DFT results

| formula | space group | system | functional | result |
|---|---|---|---|---|
| FeB-type TiSi | No. 62 | relaxed using the r2SCAN functional, b the shortest axis and a the longest | LAK | ballistic conductance per unit area across the (001) plane 0.224 ×10¹⁵ S/m²; ballistic conductance per unit area across the (100) plane 0.230 ×10¹⁵ S/m²; ballistic conductance per unit area across the (010) plane 0.246 ×10¹⁵ S/m²; ballistic conductance per unit area across the (110) plane 0.240 ×10¹⁵ S/m²; ballistic conductance per unit area across the (101) plane 0.232 ×10¹⁵ S/m²; ballistic conductance per unit area across the (011) plane 0.243 ×10¹⁵ S/m² |
| clean InP(110) | - | neutral Zn atom on In's site, 1.47 nm² cell | r2SCAN+rVV10 | Bader charge of the Zn atom (in the top atomic layer) 0.62 e; Bader charge of the Zn atom (in the second atomic layer) 0.67 e; Bader charge of the Zn atom (in the third atomic layer) 0.68 e; Bader charge of the Zn atom (in the fourth atomic layer) 0.69 e; Bader charge of the Zn atom (in the sixth atomic layer) 0.69 e |